DFT results

DFT-PBEsol gives SnBaO$_{3}$ [R$\bar{3}$c] a volumetric mass density of 7.186 g/cm3, an average nearest-neighbor distance of 2.226 Å, an a-axis lattice constant of 5.836 Å, a c of 14.29 Å and an average distance between Ba and its 3 nearest neighbours of 2.877 Å. Experiment gives SnBaO3 (Pm-3m) a density of 7.24 g/cm³.
DFT-HSE06 gives neutral v$_{S}$ in Fe$_{2}$Ba$_{2}$OS$_{2}$F$_{2}$ [I4/mmm] (simulation box of 36 atoms) a M$_{tot}$ per cell of 30 μ_B and a maximum spin magnetic moment on a single atom of 3.442 μ_B.
MACE-MPA-0 (machine-learned potential) predicts that Fe$_{4}$Nb$_{3}$ZrP$_{4}$ [Pm] has a bulk elastic modulus of 260 GPa.
r2SCAN+D3(BJ) predicts that neutral v$_{In}$ (site 3 of 3) in Sn$_{3}$In$_{5}$ [P4/mmm] (in the tin-rich limit, using a cell of 32 atoms) (remark: doubtful: it includes the strain energy of another functional's geometry) has an E$_{f}$ of 0.50 eV.
DFT-HSE06 gives a (001)-oriented film of WTa$_{2}$ (film thickness ~10 Å) a density of electronic states g(E) within roughly 0.2 eV on either side of the Fermi level of 0.381 states/eV per atom.
DFT-PBEsol predicts that Pt$_{Ru}$ (4-fold site) in Ru$_{6}$MgAs$_{4}$ [P$\bar{6}$m2] (1/18 substitution) has a density of electronic states g(E) within roughly 0.4 eV on either side of the Fermi level of 0.585 states/eV per atom.
PET-OMat-S+D3(BJ) (machine-learned potential) predicts that ZnPdF$_{6}$ (11$\bar{2}$0) [R$\bar{3}$] (t$_{film}$ = 7.5 Å) has a specific surface energy of 0.82 J/m2.
DFT-HSE06 predicts that Cl$_{Te}$ (next to 3 Sc) in Sc$_{2}$SrTe$_{4}$ [P2$_{1}$/m] (1/16 substitution) has a theoretical max. energy gap near E$_{F}$ of 0.632 eV and a theoretical highest occupied to lowest unoccupied eigenvalue gap of 0.000 eV.